Simulation summary

An O atom (bonded to 2 In, 1 Ga and 1 Zn; 3.82 Å from the defect) at interstitial H (charge -1; as a hydroxyl; nearest metals Ga at 2.5 Å, Ga at 2.6 Å, Zn at 2.6 Å, In at 2.7 Å and Ga at 2.8 Å) in a-InGaZnO4 model prepared by cooling at 270 K/ps was studied in LAK on r2SCAN geometries (remark: such values missed their lab check; a learned potential made the glass; it may ionize in a larger cell; metals trap two of the electrons, and in HSE06 such forms are almost never as stable as charge +1; includes a lasting rearrangement of the glass), where its NQCC C_Q for ¹⁷O equals -2.20 MHz. An O atom (bonded to 1 In and 2 Ga at 1.83 to 2.13 Å) in a-In–Ga–Zn–O with cation ratio In:Ga:Zn = 2:1:1 (defect-free, melt-quenched sample 6) was studied in r2SCAN with semicore states (remark: such values missed their lab check; a learned potential made the glass), where its NQCC C_Q for ¹⁷O equals 5.20 MHz. An O atom (bonded to 1 In, 1 Ga and 2 Zn; to 1 In, 1 Ga and 1 Zn without the defect; 3.52 Å from the defect) at an O vacancy (charge +2; the missing O was bonded to 1 In and 3 Zn; nearest metals Zn at 2.0 Å, Zn at 2.0 Å, Zn at 2.3 Å, In at 2.4 Å and In at 3.3 Å) in amorphous In-Ga-Zn oxide (In:Ga:Zn = 1:1:2) was studied in r2SCAN (remark: such values missed their lab check; a learned potential made the glass; includes a lasting rearrangement of the glass), where its NQCC C_Q for ¹⁷O equals 3.47 MHz and its EFG asymmetry parameter η equals 0.67. Within r2SCAN, an O atom (bonded to 1 In and 3 Zn; to 2 In and 2 Zn without the defect; 2.62 Å from the defect) at an O vacancy (charge +2; the missing O was bonded to 1 In and 3 Zn; nearest metals Zn at 1.8 Å, Zn at 2.4 Å, Zn at 2.5 Å, Zn at 2.9 Å and In at 3.2 Å) in a-In–Ga–Zn–O with cation ratio In:Ga:Zn = 5:1:6 (remark: such values missed their lab check; a learned potential made the glass) is found to have a NQCC C_Q for ¹⁷O of -3.38 MHz and an EFG asymmetry parameter η of 0.59. Within LAK on r2SCAN geometries, an O atom (bonded to 1 In, 1 Ga and 1 Zn; 3.05 Å from the defect) at an O vacancy holding one H (charge -1; as H on metal; the missing O was bonded to 2 In and 2 Zn; nearest metals Zn at 1.8 Å, Zn at 1.9 Å, In at 2.1 Å, In at 2.5 Å and Zn at 3.6 Å) in a-In–Ga–Zn–O with cation ratio In:Ga:Zn = 4:2:3 (remark: such values missed their lab check; a learned potential made the glass; it may ionize in a larger cell; metals trap two of the electrons, and in HSE06 such forms are almost never as stable as charge +1) is found to have a NQCC C_Q for ¹⁷O of 4.10 MHz. Within HSE06 on r2SCAN geometries, an O atom (bonded to 2 Ga and 1 Zn; 3.20 Å from the defect) at interstitial H (charge -1; as H on metal; nearest metals Zn at 1.7 Å, Zn at 1.9 Å, Zn at 2.3 Å, Zn at 2.8 Å and Zn at 3.0 Å) in a-GaZnO (Ga:Zn = 1:1) (remark: such values missed their lab check; a learned potential made the glass; usually not the lowest form at this charge; includes a lasting rearrangement of the glass; the sign means little, as η is near 1) is found to have a NQCC C_Q for ¹⁷O of 4.92 MHz. An O atom (neighbours Ga at 1.90 Å (which has 5 O), Zn at 1.91 Å (5 O), In at 2.08 Å (5 O); 2.57 Å from the defect) at an O vacancy (charge +2; the missing O was bonded to 3 In and 1 Zn; nearest metals In at 2.4 Å, In at 2.5 Å, In at 2.6 Å, Zn at 2.8 Å and In at 3.5 Å) in a-In–Ga–Zn–O with cation ratio In:Ga:Zn = 3:1:2 was studied in LAK on r2SCAN geometries (remark: such values missed their lab check; a learned potential made the glass), where its NQCC C_Q for ¹⁷O equals 4.49 MHz and its EFG asymmetry parameter η equals 0.78. An O atom (bonded to 3 In; 3.33 Å from the defect) at interstitial H (charge -1; as a hydroxyl; nearest metals Zn at 2.6 Å, In at 2.7 Å, In at 2.7 Å, Zn at 2.9 Å and In at 2.9 Å) in a-In–Ga–Zn–O with cation ratio In:Ga:Zn = 2:1:2 was studied in r2SCAN (remark: such values missed their lab check; a learned potential made the glass; it may ionize in a larger cell; metals trap two of the electrons, and in HSE06 such forms are almost never as stable as charge +1), where its NQCC C_Q for ¹⁷O equals 3.60 MHz and its EFG asymmetry parameter η equals 0.85. Within r2SCAN, an O atom (neighbours Zn at 2.02 Å (which has 4 O), Zn at 2.06 Å (4 O), Zn at 2.08 Å (4 O), In at 2.13 Å (5 O); 2.32 Å from the defect) at an O vacancy (charge +2; the missing O was bonded to 3 In and 2 Zn; nearest metals Zn at 2.2 Å, In at 2.4 Å, In at 2.4 Å, Zn at 2.4 Å and In at 2.6 Å) in a-InZnO (In:Zn = 1:2) (remark: such values missed their lab check; a learned potential made the glass) is found to have a NQCC C_Q for ¹⁷O of 3.48 MHz and an EFG asymmetry parameter η of 0.49. Within LAK on r2SCAN geometries, an O atom (bonded to 3 In and 1 Ga; 2.66 Å from the defect) at an O vacancy (charge +2; the missing O was bonded to 3 In; nearest metals In at 1.9 Å, In at 2.3 Å, In at 2.4 Å, In at 3.1 Å and Ga at 3.2 Å) in a-InGaO (In:Ga = 1:1) (remark: such values missed their lab check; a learned potential made the glass) is found to have a NQCC C_Q for ¹⁷O of 1.32 MHz. Within HSE06 on r2SCAN geometries, an O atom (bonded to 3 In at 2.14 to 2.20 Å) in a-In–Ga–Zn–O with cation ratio In:Ga:Zn = 10:1:1 (defect-free, melt-quenched sample 1) (remark: such values missed their lab check; a learned potential made the glass; the sign means little, as η is near 1) is found to have a NQCC C_Q for ¹⁷O of 2.18 MHz. An O atom (bonded to 1 In, 1 Ga and 2 Zn; 3.48 Å from the defect) at interstitial H (charge +1; as a hydroxyl; nearest metals In at 2.5 Å, In at 2.7 Å, Zn at 2.8 Å, In at 2.9 Å and In at 3.0 Å) in a-In–Ga–Zn–O with cation ratio In:Ga:Zn = 5:1:3 was studied in LAK on r2SCAN geometries (remark: such values missed their lab check; a learned potential made the glass; the sign means little, as η is near 1), where its NQCC C_Q for ¹⁷O equals -2.05 MHz. An O atom (bonded to 2 In and 1 Zn; 3.76 Å from the defect) at interstitial H (charge +1; as a hydroxyl; nearest metals In at 2.3 Å, Zn at 2.5 Å, In at 2.6 Å, In at 2.6 Å and In at 2.9 Å) in a-InZnO (In:Zn = 1:1) was studied in r2SCAN (remark: such values missed their lab check; a learned potential made the glass; the sign means little, as η is near 1), where its NQCC C_Q for ¹⁷O equals -3.82 MHz and its EFG asymmetry parameter η equals 1. Within LAK on r2SCAN geometries, an O atom (bonded to 1 Ga and 3 Zn at 1.84 to 2.10 Å) in amorphous In-Ga-Zn oxide (In:Ga:Zn = 1:3:2) (defect-free, quenched sample 4) (remark: such values missed their lab check; a learned potential made the glass) is found to have a NQCC C_Q for ¹⁷O of -1.61 MHz. Within HSE06 on r2SCAN geometries, an O atom (bonded to 2 Ga and 1 Zn; 3.32 Å from the defect) (the higher in coupling of 2 such) at an O vacancy holding one H (charge -1; as H on metal; the missing O was bonded to 3 Ga; nearest metals Ga at 1.3 Å, Ga at 2.0 Å, Ga at 2.4 Å, Ga at 3.0 Å and Ga at 3.5 Å) in a-GaZnO (Ga:Zn = 5:1) (remark: such values missed their lab check; a learned potential made the glass; metals trap two of the electrons, and in HSE06 such forms are almost never as stable as charge +1) is found to have a NQCC C_Q for ¹⁷O of 5.64 MHz. Within r2SCAN, an O atom (bonded to 1 In and 2 Ga; 3.52 Å from the defect) at interstitial H (charge -1; as a hydroxyl; nearest metals Ga at 2.5 Å, Ga at 2.5 Å, In at 2.5 Å, In at 2.6 Å and In at 2.7 Å) in a-InGaO (In:Ga = 3:1) (remark: such values missed their lab check; a learned potential made the glass; metals trap two of the electrons, and in HSE06 such forms are almost never as stable as charge +1) is found to have a NQCC C_Q for ¹⁷O of 4.64 MHz and an EFG asymmetry parameter η of 0.23.